First-principles data

With LAK on r2SCAN geometries, we obtain for an O atom (bonded to 3 In at 2.07 to 2.15 Å) in amorphous In-Ga-Zn oxide (In:Ga:Zn = 3:1:1) (defect-free, quenched sample 6) (remark: such values missed their lab check; a learned potential made the glass) a ¹⁷O quadrupolar coupling constant C_Q of 5.03 MHz. With RPBE on rescaled r2SCAN geometries, we obtain for the N-N pair (N off-centre on a vacant Ni site) in NiSi [Pnma] (MnP type structure, 96-site supercell, 2.60 Å apart, on lattice sites 2.65 Å apart, sharing no host neighbours, one N beside 3 Si, one N beside 3 Si and 1 Ni) (remark: not checked against measurements; may include binding to the vacancy beside N; the interaction reaches far, so further shells and periodic images may matter) a binding energy of the complex (positive if association is favoured) of 1.488 eV. With rev-vdW-DF2, we obtain for a 2-atom Re cluster on CH3-terminated Si(111), with one CH3 per top-layer Si atom (lowest total energy among the structures sampled, no cluster-surface reaction) (remark: the same calculation in r2SCAN+rVV10 missed its lab check; rests on an intact structure that is metastable against reacting with the surface) an energy released per atom when isolated adatoms aggregate into the cluster (positive if exothermic) of 2.04 eV, an energy required to detach a single atom from the cluster onto the bare surface as an isolated adatom of 4.09 eV, a per-atom energy with the bulk metal as zero of 5.90 eV and a cluster binding energy per atom with respect to atoms in vacuum (> 0 if bound) of 2.19 eV. With PBEsol, we obtain for m-HfO2 (space group P21/c) with substitutional Al at 3.12% of cation sites and H at 1.56% of anion sites (0 GPa, Hf31AlO63H quasirandom supercell, single configuration) (remark: not checked against measurements) a smallest pseudocubic lattice constant of 5.094 Å, an intermediate pseudocubic lattice parameter of 5.160 Å and a longest pseudocubic axis of 5.276 Å.